Computed values

When intermetallic Nb<sub>5</sub>Fe (No. 123) is calculated with TASK, the magnetization M is 0.09 Bohr magnetons per atom.

We ran SevenNet-0 (machine-learned potential) on intermetallic NbCo<sub>8</sub> (No. 139) and found that its cell volume per atom is 11.4 Å³/atom.

When SrCu<sub>2</sub>O<sub>4</sub> (strontium copper oxide) (No. 88) is calculated with PBEsol+D3(BJ), the calculated energy gap is 0.74 eV.

We ran HSE06@PBE on rock-salt MgS (Fm-3m) and found that its calculated minimum direct band gap is 4.885 eV.